Computed values

| compound | case | method | remark | result |
|---|---|---|---|---|
| α-cristobalite SiO2(101) with 4.9 single silanols per nm² | etch step (*O)3SiF + HF(g) + H2O(g) → (*O)2SiF2 + *OH + H2O(g) (HF breaking the Si-O back bond, with H2O as the proton's relay; biaxially strained by -4%), 1.50 nm² cell | rev-vdW-DF2//r2SCAN+rVV10 | r2SCAN+rVV10 missed its lab check on barriers; a better way to the gas may need less | effective activation energy Ea,eff (largest rise from any state to any subsequent state, desorption included) 1.45 eV |
| Cl-covered Ru(10-10) (6.5 Cl atoms per nm² on the terrace) | etch step *RuO3 + *Cl → RuO3Cl(g) (the Ru is an adatom, and takes Cl from the terrace), periodic surface cell, 0.92 nm² in area | rev-vdW-DF2//r2SCAN+rVV10 | not checked against measurements; a higher saddle may lie on the way; its electronic state is in doubt; r2SCAN+rVV10's magnetism here may be an artefact; the open-shell product is less sure | Ea,overall (largest rise from any state to a later one, incl. desorption) 5.64 eV |
| amorphous form of AlOF | ligand transfer F* + Ga(CH3)3 → CH3* + GaF(CH3)2, which hands CH3 to a top Al atom (originally bonded to 4 F and 2 O), periodic surface cell, 1.39 nm² in area | RPBE//r2SCAN+rVV10 | r2SCAN+rVV10 missed its lab check on barriers; a higher saddle may lie on the way; a lower path may exist; a more strongly bound state lies off this path; one site of one small amorphous model; the barrier may be largely the molecule's release from another site; the ligand ends on another atom; the starting site has a lower form | Ea,overall (largest rise from any state to a later one, incl. desorption) 1.09 eV |
| inward migration of N at the NiSi2(111) surface with Si termination | 3 N adatoms per cell (5.9 per nm²), the least tightly bound one going from its lowest-energy absorbed state up to 2.58 Å deep to the lowest-energy one 2.58–5.16 Å deep, the rest staying on the surface | RPBE on rescaled rev-vdW-DF2 geometries | not checked against measurements; the layer reconstructs the surface, and other reconstructions may be lower; a whole plane shifted sideways, so it may depend on the slab's size | overall energy barrier without zero-point correction 1.57 eV |
| inward migration of atomic silicon at the (111) surface of platinum | 2.1 Si/nm², most stable surface site → most stable subsurface site within the top 2.15 Å | r2SCAN+rVV10 on rescaled rev-vdW-DF2 geometries | not checked against measurements; a lower route may have been missed; the saddle leads to a state with a displaced host atom | overall energy barrier without zero-point correction 0.79 eV |
| bare anatase TiO2(101) surface | etch step *Ti + *OH + HCl(g) → *Ti-Cl + H2O(g) (HCl turning OH into H2O; once the site has reacted with 1 HCl), periodic surface cell, 1.16 nm² in area | ωB97M-V//r2SCAN+rVV10 | not checked against measurements; a higher saddle may lie on the way; the barrier may be largely the molecule's release from another site | Ea,overall (largest rise from any state to a later one, incl. desorption) 0.73 eV |
| outward B diffusion step at the RhAl(110) surface terminated by Al and Rh | boron at 1.3 atoms/nm², resurfacing from the most favorable site at most 2.15 Å deep to the most favorable surface site | RPBE on rescaled rev-vdW-DF2 geometries | not checked against measurements; run without spin, though it may be magnetic | overall energy barrier without zero-point correction 0.06 eV |
| fluorinated α-Al2O3(0001), with 10.2 F per nm² | ligand transfer F* + GeCl4 → Cl* + GeFCl3, which hands Cl to a top Al atom (originally bonded to 2 O and 2 F), 1.37 nm² cell | r2SCAN+rVV10 | this method missed its lab check on barriers; a more strongly bound state lies off this path; the starting site has a lower form | Ea,overall (largest rise from any state to a later one, incl. desorption) 0.74 eV |
| outward diffusion of B at the Si/Ti-terminated Ti5Si3(0001) surface | 2.1 B atoms/nm², from its most stable site 2.15 to 4.3 Å deep to that up to 2.15 Å deep | RPBE on rescaled rev-vdW-DF2 geometries | not checked against measurements | overall energy barrier without zero-point correction 3.09 eV |
| inward migration of H at the Mo3Si(110) surface with Si termination | 7 H adatoms per cell (10.3 per nm²), the least tightly bound one going from its lowest-energy absorbed state up to 2.15 Å deep to the lowest-energy one 2.15–4.3 Å deep, the rest staying on the surface | RPBE on rescaled rev-vdW-DF2 geometries | not checked against measurements | overall energy barrier without zero-point correction 0.77 eV |
| germanium (100) surface in the 2×1 reconstruction with one hydrogen atom at each end of every dimer | etch step (*Ge)2(*GeH)Ge• + Cl2(g) → (*Ge)2(*GeH)GeCl + Cl(g) (the dangling bond taking Cl from Cl2), simulation box with 1.28 nm² in-plane area | r2SCAN+rVV10 | this method missed its lab check on barriers; no saddle was found; other bonds change too; semilocal DFT tends to lower or remove radicals' barriers; the barrier from the intact adsorbed state is unknown | effective activation energy Ea,eff (largest rise from any state to any subsequent state, desorption included) 1.64 eV |
| β-Si3N4(0001) with 6.0 NH2 and 6.0 NH per nm² | reaction N-H* + CoCp(CO)2 → N-Co(CO)2* + CpH (first ligand exchange), 1.50 nm² cell | HSE06-D3(BJ)//r2SCAN+rVV10 with a ωB97M-V cluster correction | r2SCAN+rVV10 missed its lab check on barriers; the path ends above the lowest product, and the step's own rise may be far lower | Ea,overall incl. desorption (largest energy increase from any state to a later one) 2.59 eV |
| ScF3(100) (5-fold-coordinated site) | ligand transfer F* + TiCl4 → Cl* + TiFCl3, which hands Cl to a top Sc atom (originally bonded to 5 F), periodic surface cell, 1.62 nm² in area | RPBE//r2SCAN+rVV10 | r2SCAN+rVV10 missed its lab check on barriers; a higher saddle may lie on the way; a lower path may exist; a more strongly bound state lies off this path | Ea,overall (largest rise from any state to a later one, incl. desorption) 0.57 eV |
| fluorinated monoclinic HfO2(-111) surface at a F coverage of 18.3 nm⁻² | ligand transfer F* + AlCl2(CH3) → Cl* + AlFCl(CH3), which hands Cl to a top Hf atom (originally bonded to 5 F and 3 O), periodic surface cell, 1.31 nm² in area | RPBE//r2SCAN+rVV10 | r2SCAN+rVV10 missed its lab check on barriers; a higher saddle may lie on the way; a lower path may exist; a more strongly bound state lies off this path; other bonds change too; the barrier may be largely the molecule's release from another site; the starting site has a lower form; the surface is metastable, as it has a lower form | Ea,overall (largest rise from any state to a later one, incl. desorption) 1.97 eV |
| amorphous form of HfF4 | ligand transfer F* + Ga(CH3)3 → CH3* + GaF(CH3)2, which hands CH3 to a top Hf atom (originally bonded to 6 F), periodic surface cell, 1.39 nm² in area | RPBE//r2SCAN+rVV10 | r2SCAN+rVV10 missed its lab check on barriers; a higher saddle may lie on the way; a more strongly bound state lies off this path; one site of one small amorphous model | Ea,overall (largest rise from any state to a later one, incl. desorption) 0.84 eV |
| GaN(0001) with 3 F per 4 outermost Ga atoms | ligand transfer F* + TiCl4 → Cl* + TiFCl3, which hands Cl to a top Ga atom (originally bonded to 3 N and 3 F), periodic surface cell, 1.40 nm² in area | ωB97M-V//r2SCAN+rVV10 | r2SCAN+rVV10 missed its lab check on barriers; a higher saddle may lie on the way; a lower path may exist; a more strongly bound state lies off this path; other bonds change too; the polar slab has an unscreened field; the saddle may be that of another motion | Ea,overall (largest rise from any state to a later one, incl. desorption) 1.96 eV |